First-principles data

[transition-state theory on optB88-vdW//r2SCAN+rVV10] Cu2O(100) slab with 5.6 bridge-bonded OH per nm² (native Cu oxide model), reaction O-H* + Si(nPr)(OMe)3 → O-Si(nPr)(OMe)2* + MeOH (Si(nPr)(OMe)3 = trimethoxy(propyl)silane), 1.43 nm² supercell, gas pressure 10 Pa (remark: r2SCAN+rVV10 missed its lab check on sticking probabilities): log10 of the net rate per site in s⁻¹, ignoring competing reactions (150 °C) = -4.0, log10 of the net rate per site in s⁻¹, ignoring competing reactions (250 °C) = -4.2, log10 of the net rate per site in s⁻¹, ignoring competing reactions (350 °C) = -4.3, log10 of the net rate per site in s⁻¹, ignoring competing reactions (450 °C) = -4.3
[transition-state theory on r2SCAN+rVV10] clean tungsten (110) surface, reaction HfCp(NMe2)3 → C11H22HfN3* + H* (by C-H scission; HfCp(NMe2)3 = (cyclopentadienyl)tris(dimethylamido)hafnium) at a full inhibitor layer of benzaldehyde (bound by benzaldehyde → C7H5O* + ½ H2; 2.0 per nm²), 1.48 nm² supercell, gas pressure 10 Pa (remark: not checked against measurements; a product has no bond to the surface, and might desorb; an unconfirmed saddle; assumes that the H is carried off; with estimated vibrations): log10 of the net rate per site in s⁻¹, ignoring competing reactions (150 °C) = -4.8, log10 of the net rate per site in s⁻¹, ignoring competing reactions (250 °C) = -5.3, log10 of the net rate per site in s⁻¹, ignoring competing reactions (350 °C) = -5.5
[transition-state theory on r2SCAN+rVV10] clean ruthenium (0001) surface, reaction C2H3O2* + H2 → AcOH + H* at a full inhibitor layer of acetic acid (bound by AcOH → C2H3O2* + ½ H2; 7.6 per nm²), 1.57 nm² supercell, gas pressure 10 Pa (remark: this method missed its lab check on layers' densities and losses; includes a rearrangement of the surface): log10 of the net rate per site in s⁻¹, ignoring competing reactions (150 °C) = -13.4, log10 of the net rate per site in s⁻¹, ignoring competing reactions (250 °C) = -10.0, log10 of the net rate per site in s⁻¹, ignoring competing reactions (350 °C) = -8.0, log10 of the net rate per site in s⁻¹, ignoring competing reactions (450 °C) = -6.5
[transition-state theory on r2SCAN+rVV10] amorphous Si3N4 with 4.3 NH2 and 4.3 NH per nm², reaction N-H* + Hf(MeCp)2Me(OMe) → N-Hf(MeCp)2Me* + MeOH (Hf(MeCp)2Me(OMe) = methoxo(methyl)bis(methylcyclopentadienyl)hafnium) at a full inhibitor layer of acetylacetone (enol) (bound by Hacac + NH2* → C5H7O2* + NH3; 3.4 per nm²), 1.16 nm² cell, gas at 10 Pa (remark: not checked against measurements; from a constrained structure, not a true saddle; its edge-sharing tetrahedra may be unusually reactive; one patch of a glass that a learned potential made; the final products' energy is unknown; the slab has a lower form; with estimated vibrations): log10 of the net rate per site in s⁻¹, ignoring competing reactions (150 °C) = -96.8, log10 of the net rate per site in s⁻¹, ignoring competing reactions (250 °C) = -79.3, log10 of the net rate per site in s⁻¹, ignoring competing reactions (350 °C) = -67.4
[transition-state theory on HSE06-D3(BJ)//r2SCAN+rVV10] SiO2 (amorphous, Si-CH3 surface density 4.1/nm²), reaction RuO4 → RuO4* (with its Ru=O added across a bond of the surface's Si, which opens), 1.45 nm² supercell, gas pressure 10 Pa (remark: r2SCAN+rVV10 missed its lab check on sticking probabilities; a lower, reacted state exists; its electronic state is in doubt; may include the release of crowding strain; one patch of a glass that a learned potential made; the product can fall back, so it assumes a further step that takes 1 s; the slab may have a lower form; with estimated vibrations): log10 of the net rate per site in s⁻¹, ignoring competing reactions (150 °C) = -20.2, log10 of the net rate per site in s⁻¹, ignoring competing reactions (250 °C) = -18.8, log10 of the net rate per site in s⁻¹, ignoring competing reactions (350 °C) = -17.7, log10 of the net rate per site in s⁻¹, ignoring competing reactions (450 °C) = -17.0
[transition-state theory on r2SCAN+rVV10] clean copper (111) surface, reaction imidazole → C3H3N2* + H* (by C-H scission), 0.88 nm² supercell, gas pressure 10 Pa (remark: this method missed its lab check on sticking probabilities; assumes that the H is carried off): log10 of the net rate per site in s⁻¹, ignoring competing reactions (150 °C) = 0.6, log10 of the net rate per site in s⁻¹, ignoring competing reactions (250 °C) = 0.5, log10 of the net rate per site in s⁻¹, ignoring competing reactions (350 °C) = 0.5, log10 of the net rate per site in s⁻¹, ignoring competing reactions (450 °C) = 0.5
[transition-state theory on r2SCAN+rVV10] clean TiN (100) facet, reaction Ru(PhEt)(Et-chd) → Ru(PhEt)* + Et-chd* (Ru(PhEt)(Et-chd) = (1-ethyl-1,4-cyclohexadiene)(ethylbenzene)ruthenium) at a full inhibitor layer of trimethoxy(propyl)silane (bound by Si(nPr)(OMe)3 → SiC5H13O2* + CH3O*; 1.7 per nm²), 1.78 nm² supercell, gas pressure 10 Pa (remark: not checked against measurements; from a constrained structure, not a true saddle; its electronic state is in doubt; the final products' energy is unknown; with estimated vibrations): log10 of the net rate per site in s⁻¹, ignoring competing reactions (150 °C) = -44.5, log10 of the net rate per site in s⁻¹, ignoring competing reactions (250 °C) = -36.3, log10 of the net rate per site in s⁻¹, ignoring competing reactions (350 °C) = -30.6
[transition-state theory on r2SCAN+rVV10] a-HfO2 slab with 6.7 surface OH per nm², reaction O-H* + HfCpCl3 → O-Hf(C5H5)Cl2* + HCl (HfCpCl3 = trichloro(cyclopentadienyl)hafnium) at a full inhibitor layer of (dimethylamino)trimethylsilane (bound by SiMe3(NMe2) + H* → SiC3H9* + C2H7N; 2.5 per nm²), less one molecule per cell,, 1.19 nm² supercell, gas pressure 10 Pa (remark: not checked against measurements; one patch of a glass that a learned potential made; with estimated vibrations): log10 of the net rate per site in s⁻¹, ignoring competing reactions (150 °C) = -1.0, log10 of the net rate per site in s⁻¹, ignoring competing reactions (250 °C) = -1.0, log10 of the net rate per site in s⁻¹, ignoring competing reactions (350 °C) = -1.2
[transition-state theory on optB88-vdW//r2SCAN+rVV10] amorphous Al2O3 with 7.2 OH per nm², reaction O-H* + MoCp2H2 → O-MoH2(C5H5)* + CpH (MoCp2H2 = bis(cyclopentadienyl)dihydridomolybdenum) at a full inhibitor layer of (dimethylamino)trimethylsilane (bound by SiMe3(NMe2) + H* → SiC3H9* + C2H7N; 2.7 per nm²), 1.11 nm² cell, gas at 10 Pa (remark: not checked against measurements; from a constrained structure, not a true saddle; one patch of a glass that a learned potential made; the final products' energy is unknown; the slab has a lower form; with estimated vibrations): log10 of the net rate per site in s⁻¹, ignoring competing reactions (150 °C) = -41.9, log10 of the net rate per site in s⁻¹, ignoring competing reactions (250 °C) = -34.1, log10 of the net rate per site in s⁻¹, ignoring competing reactions (350 °C) = -28.7
[transition-state theory on rev-vdW-DF2//r2SCAN+rVV10] clean molybdenum (110) surface, reaction Mo(CO)6 → Mo(CO)5* + CO* at a full inhibitor layer of HCOOH (bound by HCOOH → CHO2* + ½ H2; 7.2 per nm²), less one molecule per cell,, 1.54 nm² supercell, gas pressure 10 Pa (remark: not checked against measurements; from a constrained structure, not a true saddle; the inhibitors move aside, over an unknown barrier; the top may be a constrained point on the way into the layer; with estimated vibrations): log10 of the net rate per site in s⁻¹, ignoring competing reactions (150 °C) = -17.1, log10 of the net rate per site in s⁻¹, ignoring competing reactions (250 °C) = -14.3, log10 of the net rate per site in s⁻¹, ignoring competing reactions (350 °C) = -12.3
[transition-state theory on rev-vdW-DF2//r2SCAN+rVV10] bare WC(0001), ending in W, reaction MoCl5 → MoCl4* + Cl* at a full inhibitor layer of aniline (bound by aniline → C6H6N* + ½ H2; 3.4 per nm²), 0.88 nm² supercell, gas pressure 10 Pa (remark: not checked against measurements; each molecule is taken to wait as the bound ion; from a constrained structure, not a true saddle; other bonds change too; the adsorbed precursor is ionized, so this holds only at about one per cell; the top may be a constrained point on the way into the layer; with estimated vibrations): log10 of the net rate per site in s⁻¹, ignoring competing reactions (250 °C) = 2.6, log10 of the net rate per site in s⁻¹, ignoring competing reactions (400 °C) = 3.9, log10 of the net rate per site in s⁻¹, ignoring competing reactions (550 °C) = 3.9
[transition-state theory on ωB97M-V//r2SCAN+rVV10] hydroxylated m-ZrO2(-111) surface (4.5 bridging OH/nm²), reaction O-H* + Ru(EtCp)2 → O-Ru(EtCp)* + EtCpH (Ru(EtCp)2 = bis(ethylcyclopentadienyl)ruthenium) at a full inhibitor layer of ethanol (bound by EtOH + OH* → C2H5O* + H2O; 4.5 per nm²), less one molecule per cell,, 1.33 nm² supercell, gas pressure 10 Pa (remark: not checked against measurements; with estimated vibrations): log10 of the net rate per site in s⁻¹, ignoring competing reactions (150 °C) = -22.9, log10 of the net rate per site in s⁻¹, ignoring competing reactions (250 °C) = -18.9, log10 of the net rate per site in s⁻¹, ignoring competing reactions (350 °C) = -16.1
[transition-state theory on ωB97M-V//r2SCAN+rVV10] a-WO3 with 4.1 OH/nm² (W native oxide model), reaction O-H* + HfCl4 → O-HfCl3* + HCl at a full inhibitor layer of acetic acid (bound by AcOH + OH* → C2H3O2* + H2O; 3.4 per nm²), 1.46 nm² supercell, gas pressure 10 Pa (remark: not checked against measurements; from a constrained structure, not a true saddle; one patch of a glass that a learned potential made; with estimated vibrations): log10 of the net rate per site in s⁻¹, ignoring competing reactions (150 °C) = -6.6, log10 of the net rate per site in s⁻¹, ignoring competing reactions (250 °C) = -2.9, log10 of the net rate per site in s⁻¹, ignoring competing reactions (350 °C) = -2.1
[transition-state theory on r2SCAN+rVV10] a-Ta2O5 slab with 4.7 surface OH per nm², reaction O-H* + Ru(tmm)(CO)3 → O-Ru(CO)3(tmm·H)* (Ru(tmm)(CO)3 = tricarbonyl(trimethylenemethane)ruthenium) at a full inhibitor layer of aniline (bound by aniline + OH* → C6H6N* + H2O; 3.9 per nm²), less one molecule per cell,, 1.27 nm² supercell, gas pressure 10 Pa (remark: not checked against measurements; one patch of a glass that a learned potential made; the product can fall back, so it assumes a further step that takes 1 s; the slab has a lower form; with estimated vibrations): log10 of the net rate per site in s⁻¹, ignoring competing reactions (150 °C) = -8.7, log10 of the net rate per site in s⁻¹, ignoring competing reactions (250 °C) = -9.3, log10 of the net rate per site in s⁻¹, ignoring competing reactions (350 °C) = -10.1
[transition-state theory on rev-vdW-DF2//r2SCAN+rVV10] Si(100)-(2×1), with one H on each dimer atom, reaction Si-H* + Hf(NEtMe)4 → Si-NEtMe* + HfH(NEtMe)3 (Hf(NEtMe)4 = tetrakis(ethylmethylamido)hafnium), 1.18 nm² cell, gas at 10 Pa (remark: this method missed its lab check on sticking probabilities; a higher saddle may lie on the way; an unconfirmed saddle; crowded by its periodic images; from a constrained structure, not a true saddle; with estimated vibrations): log10 of the net rate per site in s⁻¹, ignoring competing reactions (150 °C) = -8.5, log10 of the net rate per site in s⁻¹, ignoring competing reactions (250 °C) = -7.8, log10 of the net rate per site in s⁻¹, ignoring competing reactions (350 °C) = -7.3, log10 of the net rate per site in s⁻¹, ignoring competing reactions (450 °C) = -6.9